How well do first-principles methods describe VN (Fm-3m)?

Band gap
- calculated, r²SCAN: 0.00 eV
- calculated, PBEsol: 0.00 eV
- calculated, PBEsol+U: 0.00 eV
- calculated, LDA: 0.00 eV
- experiment: 0 eV (NaCl type, a metal, no gap)

Shear modulus
- calculated, LDA: 189 GPa
- calculated, PBE: 158.5 GPa
- calculated, PET-OMAD-S (machine-learned potential): 153.4 GPa
- calculated, PBEsol: 174.8 GPa
- calculated, r²SCAN: 176.2 GPa
- calculated, r2SCAN+rVV10: 178.8 GPa
- calculated, CHGNet 0.3.0 (machine-learned potential): 12.24 GPa
- experiment: 159 GPa (isotropic average)
- experiment: 142 GPa (NaCl type)

Young's modulus
- calculated, CHGNet 0.3.0 (machine-learned potential): 36.06 GPa
- calculated, r²SCAN: 450.3 GPa
- calculated, PET-OMAD-S (machine-learned potential): 397.1 GPa
- calculated, PBEsol: 448.6 GPa
- calculated, r2SCAN+rVV10: 457.5 GPa
- calculated, PBE: 407.1 GPa
- calculated, LDA: 484.1 GPa
- experiment: 380 GPa (cubic, 298 K)
- experiment: 357 GPa (NaCl type)